Simulation summary

orthorhombic BaGd2S4 in Pnma was studied in r²SCAN+rVV10 shifted to the HSE06 gap, where its static index of refraction (electronic only) equals 2.37, its clamped-ion dielectric permittivity ε(∞) equals 5.64, its 589 nm refractive index equals 2.51, its birefringence in the long-wavelength limit equals 0.052, its optical birefringence at 589 nm equals 0.067 and its direct absorption onset at α = 1 μm⁻¹ equals 3.19 eV.
Within r2SCAN, hexagonal MgWB4 in P6/mmm is found to have a density of states at the Fermi level with spin-orbit coupling of 0.13 per eV per atom and a SOC-corrected cohesive energy of 5.93 eV/atom.
hexagonal GdH3 in P-3c1 was studied in r2SCAN, where its largest sphere-integrated spin magnetisation equals 6.82 Bohr magnetons and its energy of the most stable non-altermagnetic spin configuration with respect to the most stable altermagnetic one equals -0.3 meV per magnetic atom.
rhombohedral SrCoF6 in R-3 was studied in r²SCAN+U, where its closest Co–F contact distance equals 1.78 Å and its closest Sr–F contact distance equals 2.47 Å.
orthorhombic ScMn5Al7 in Imm2 was studied in r2SCAN, where its log-log slope of magnetic moment versus volume equals 1.45 and its bulk modulus under hydrostatic loading equals 87.9 GPa.
orthorhombic CuHgSI in Pna2_1 was studied in r²SCAN+rVV10, where its elastic stiffness constant C44 equals 11.2 GPa, its elastic stiffness constant C55 equals 11.5 GPa and its elastic stiffness constant C66 equals 13.2 GPa.
tetragonal Na4ThMo4O16 in I4_1/a was studied in r2SCAN, where its abs(C_Q) for Th equals 1395 MHz, its highest NQR transition frequency for Th equals 418 MHz, its Mo-site V_zz equals 3.27 ×10²¹ V/m², its EFG asymmetry parameter η at the Mo site equals 0.71, its abs(C_Q) for Mo equals 1.74 MHz and its highest NQR transition frequency for Mo equals 0.482 MHz.
The 119Sn Mössbauer parameters of tetragonal NaSnSbBr6 in P4_2nm was studied in r²SCAN+rVV10, where its isomer shift at Sn nuclei (CaSnO3 or SnO2 standard) equals 4.18 mm/s, its quadrupole splitting (QS) at the Sn site equals 0.16 mm/s, its Sn-site V_zz equals -1.98 ×10²¹ V/m² and its EFG asymmetry parameter η at the Sn site equals 0.15.
Within r2SCAN, trigonal Ca2MgNiGa6 in P-3m1 is found to have an imaginary part of the interband dielectric function at 3 eV of 18 and an imaginary part of the interband dielectric function at 5 eV of 5.2.
Within HSE06, tetragonal CuIn2AsS2 in I-4m2 is found to have a calculated minimum vertical gap between the valence and conduction bands of 0.64 eV, a calculated band gap in the presence of spin-orbit coupling of 0.63 eV and a calculated spin-orbit-corrected direct band-gap energy of 0.63 eV.
Within r2SCAN, tetragonal Ca5Zn2Sb in I4/mcm is found to have a number of 3d electrons per zinc atom in filled states of 10, a Zn 3d-band center vs. E_F (occupied states) of -7.24 eV, a number of 5s electrons per antimony atom in filled states of 1.8, a Sb 5s-band center vs. E_F (occupied states) of -9.51 eV, a number of 5p electrons per antimony atom in filled states of 4.9 and a Sb 5p-band center vs. E_F (occupied states) of -2.70 eV.
orthorhombic FrGdHgS3 in Cmcm was studied in r²SCAN+rVV10, where its Neel temperature equals 3.1 K, its magnetic ordering temperature in the mean-field approximation equals 7.9 K, its Weiss constant θ equals -8.5 K, its bandwidth of spin-wave excitations equals 0.58 meV and its spin-wave velocity along the fastest direction equals 0.29 km s⁻¹.